According to r²SCAN, RhSrSi6 (P4/mmm, no. 123) has an electrical resistivity at 300 K of 15.7 μΩ·cm. At the PBEsol level, AgPdMg2 (Fm-3m, no. 225) shows an electrical resistivity at 300 K of 4.2 μΩ·cm.